Simulation summary

SiH₂I₂* → SiHI₂* + H* on CoSi(100) (Co/Si-terminated) with 2.6 nm⁻² of preadsorbed acetylacetonate, 1.56 nm² cell, acac: acetylacetonate; RPBE//rev-vdW-DF2; activation barrier for the back reaction starting from separately adsorbed products 0.14 eV; apparent activation energy relative to the gas-phase reactant 0.36 eV
wurtzite GaN (space group P6₃mc), Sn–vacancy defect pair (Sn(Ga)–V(N)), in its lowest form at each charge; DD-r2SCAN (remark: not checked against measurements); (+2/+1) thermodynamic transition level above the valence band edge 2.71 eV; pressure dependence of the (+2/+1) level above E_V, d(E_T − E_V)/dP -12 meV/GPa; pressure coefficient of the (+2/+1) transition level relative to the conduction band, as depth below the CBM 50 meV/GPa
hydroxyl-covered (0001) face of alpha-Al₂O₃ with 15.3 bridged OH groups/nm², band of the Mo-Cl stretch of Cl bonded to Mo (3 modes per cell) at the reacting site after the step O-H* + MoCl5 → O-MoCl4* + HCl, 1.4 nm² cell; r2SCAN+rVV10 (remark: such values missed their lab check in r2SCAN+rVV10; the product may have lower forms; less sure, as it couples to atoms that were held); lower end of the band's harmonic frequency range 348 cm-1; harmonic wavenumber of the highest mode in the band 384 cm-1
perovskite BaZrO₃ with 2 N substituting for O and 1 O vacancy per 8 formula units, lowest arrangement found, stress-free, space group Pm, pseudocubic axes a ≤ b ≤ c, single domain at 0 K and fixed strain; r2SCAN+rVV10 with PBEsol's Born charges and ε∞ (remark: this method missed its lab check; functionals disagree on whether it's polar); directionally averaged static relative permittivity ε_r 39.8; static dielectric constant along a 39.6; static ε_r along b 39.9; static dielectric tensor component ε_cc 39.8
cubic AlRu (space group Pm3̄m), random distribution of Ru on the Al sublattice, 6.1 per 100 lattice sites, or 12% of the Al sites, begun with parallel moments; LDA on PBEsol geometries; electronic density of states at the Fermi energy, N(E_F) 0.80 states/(eV atom)
Si (space group Fd3̄m), ordered substitutional alloy with O occupying 1/16 of the Si sites, neutral Si15O cell of symmetry Imm2; r²SCAN (remark: good to about 1 Å³); ΔV per O atom vs. the undoped host -3.5 Å³
Y–Gd co-doped polar o-phase HfO₂ (Pca2_1) with Y on 6.25% and Gd on 6.25% of cation sites, compensated by vacancies on 3.12% of O sites, stress-free, one quasi-random Hf28Y2Gd2O62 cell, uniform polarization reversal with the polar and spacer layers swapping roles; DFT-LDA (remark: the same calculation in r2SCAN+rVV10 missed its lab check; real films switch at far lower fields); forward intrinsic coercive field (maximum-slope estimate from the switching path) 7.8 MV/cm; intrinsic switching field from the maximum slope of the energy path, backward 2.2 MV/cm
α-AlF₃(112̄0), reaction Al(PMe3)* + PMe3(g) → Al(PMe3)2* at a top Al atom (originally bonded to 5 F), 1.39 nm² cell; r2SCAN+rVV10 (remark: not checked against measurements; a state may be metastable); reaction energy for uptake of the ligand -0.21 eV
cubic Ir (space group Fm3̄m), crystal surface cut parallel to the (5 3 1̄) plane, unreconstructed, vicinal to (110); LDA on rescaled PBEsol geometries (remark: not checked against measurements); surface energy 3.6 J/m2
gas-phase dissociative electron attachment e⁻ + GaCl2(iPr-amd) → GaCl(iPr-amd)⁻ + Cl, iPr-amd: N,N'-diisopropylacetamidinato; B2GP-PLYP-D3(BJ)//ωB97X-D3(BJ) (remark: not checked against measurements); thermochemical threshold at 0 K 2.82 eV
monoclinic Ga₂O₃, Be–Ti defect pair (Be(Ga)–Ti(Ga)), in its lowest form at each charge; DD-r2SCAN (remark: not checked against measurements); trace of the relaxation volume tensor for q = +1, E_F at the VBM -4.9 Å³; relaxation volume for q = +1, E_F at the CBM 2.3 Å³
amorphous Ga-Zn oxide (Ga:Zn = 1:5), O atom (bonded to 3 Ga; 2.76 Å from the defect) at interstitial H (charge -1; as H on metal; nearest metals Zn at 1.6 Å, Zn at 1.7 Å, Ga at 3.3 Å, Zn at 3.4 Å and Zn at 3.5 Å); HSE06 on r2SCAN geometries (remark: such values missed their lab check; a learned potential made the glass; usually not the lowest form at this charge; includes a lasting rearrangement of the glass); ¹⁷O NMR quadrupolar coupling parameter C_Q 5.11 MHz
wurtzite CdS (P63mc) with an Al-for-Cd substitution level of 2.78%, 5.5×10²⁰ per cm³, periodic array of neutral dopants, at the undoped r2SCAN+rVV10 lattice, no spin-orbit coupling; r²SCAN (remark: not checked against measurements); rigid-band E_F − E_CBM of the pure host at equal electron concentration 0.946 eV; DOS(E_F) of the pristine host under equivalent rigid-band electron doping 1.3e+21 per eV per cm³
cubic CHf (space group Fm3̄m), Na in an interstitial position; optB86b-vdW on r2SCAN geometries (remark: not checked against measurements); heat of solution of Na from bulk sodium 8.78 eV
OH-covered monoclinic HfO₂(1̄11) (2.3 terminal OH nm⁻², 2.3 bridging OH nm⁻²), band of the symmetric C-H stretch of CH3 bonded to C (one mode per cell) at the reacting site after the step O-H* + AlEt3 → O-AlEt2* + C2H6, 1.3 nm² cell; rev-vdW-DF2 (remark: the product may have lower forms); ⟨d⟩ of the stretching bonds 1.106 angstrom
Ga-Zn-O in the amorphous phase (Ga:Zn at. ratio 1:1), O atom (bonded to 3 Ga and 1 Zn; 3.84 Å from the defect) at an O vacancy (charge +2; the missing O was bonded to 2 Ga and 1 Zn; nearest metals Zn at 1.8 Å, Ga at 2.0 Å, Ga at 2.4 Å, Ga at 3.0 Å and Zn at 3.2 Å); HSE06 on r2SCAN geometries (remark: such values missed their lab check; a learned potential made the glass; the sign means little, as η is near 1); ¹⁷O NMR quadrupolar coupling parameter C_Q 2.51 MHz
fragmentation of surface-bound Mo(NH)(PF₃) into surface-bound Mo(PF₃) and NH on the (001) face of beta-Mo₂N terminated by molybdenum and nitrogen; optB88-vdW//rev-vdW-DF2 (remark: this method puts whole depositions too far uphill); reaction energy with each species adsorbed separately 0.34 eV
arsenic replacing one titanium atom 4.5 Å below the silicon-terminated (021) face of C49-TiSi₂, axes a < c < b, As relaxes off the site; rev-vdW-DF2 (remark: this method missed its lab check on pure metals; the real surface would probably be partly covered by its own adatoms; metastable, as a structure with a displaced host atom lies lower); energy change on replacing one titanium atom with arsenic drawn from gaseous AsH₃ less 3/2 H₂, the removed atom going to solid titanium 3.55 eV
HfO₄Zr (space group Pc), Mg–Y defect pair (Mg(Hf)–Y(Hf)), polar orthorhombic phase, Hf and Zr in alternate (001) planes, charge 0, spin 1/2, about C1 symmetry, nucleus: O with 2 Zr at 2.03 to 2.06 Å and 1 Y at 2.25 Å, 2.66 Å from the atom with the most spin; r2SCAN on HSE06 geometries (remark: a lower, rearranged state exists; in a test radical the isotropic part was over 25% off the all-electron value); Fermi contact hyperfine coupling a_iso of ¹⁷O -7.26 MHz; uniaxial hyperfine constant b of the oxygen-17 nucleus (A∥ = a + 2b) -5.88 MHz
gas-phase dissociative ionization e⁻ + Hf(SiCl3)(NMe2)3 → Hf(SiCl3)(NMe2)2 + NMe2⁺ (rearranged) + 2 e⁻; B2GP-PLYP-D3(BJ)//ωB97X-D3(BJ) (remark: not checked against measurements); thermochemical threshold at 0 K 10.37 eV
the aqueous cleavage of the Al-Sb bond of AlCl2(H2O)-SbH2 (a cluster model of AlSb) by OH⁻, 3 further explicit waters, etchant at 1 mol/L, hydrolysis; ωB97M-V/SMD//B3LYP-D4 (remark: this method missed its lab check; includes the metal's uptake of water; the metal may hold too few waters); Gibbs free energy of the reactant complex relative to the separated reactants at 25 °C -80.4 kJ/mol; G_rel(TS1), separated-reactant reference, Al–Sb cleavage, 25 °C -59.1 kJ/mol; G(INT) − G(separated reactants), bond broken, no new non-aqua group on the metal, 25 °C -78.6 kJ/mol; relative Gibbs energy of TS2 (hydrogen transfer, 25 °C, separated reactants as zero) -71.4 kJ/mol; G(product complex) − G(separated reactants) at 25 °C -152.4 kJ/mol
In-Zn-O in the amorphous phase (In:Zn at. ratio 5:1), In atom (bonded to 6 O; 2.78 Å from the defect) at interstitial H (charge -1; as a hydroxyl; nearest metals Zn at 2.5 Å, Zn at 2.7 Å, In at 2.8 Å, In at 2.8 Å and In at 2.9 Å); r²SCAN (remark: such values missed their lab check, which had only other elements; a learned potential made the glass; it may ionize in a larger cell; metals trap two of the electrons, and in HSE06 such forms are almost never as stable as charge +1; the sign means little, as η is near 1); ¹¹⁵In quadrupolar coupling constant C_Q -192 MHz; quadrupolar asymmetry parameter η_Q 0.97
Cu2O (space group Pn-3m), Na on Cu's site next to Zn on Cu's site, charge +1; r²SCAN; q_Bader(Cu) averaged over 2 atoms 3.8 Å from the defect center 0.55 e; q_Bader(Cu) averaged over 2 atoms 4.1 Å from the defect center 0.54 e; Bader charge of one O atom 4.1 Å from the defect center -1.09 e; Bader charge of one O atom 4.2 Å from the defect center -1.09 e; Bader charge of one Cu atom 4.5 Å from the defect center 0.55 e
2H-MoTe2 (P63/mmc) with I on 2.08% of the Te sites (5.4×10²⁰ cm⁻³), bulk layered crystal, periodic array of neutral dopants, at the undoped r2SCAN+rVV10 lattice, no spin-orbit coupling; r2SCAN on r2SCAN+rVV10 geometries (remark: the same calculation in HSE06 missed its lab check); optical mass for the same number of electrons added to the frozen bands of the undoped host 0.603 m_e; unscreened free-carrier plasma energy from rigid filling of the undoped host's conduction bands to the same electron concentration 1.11 eV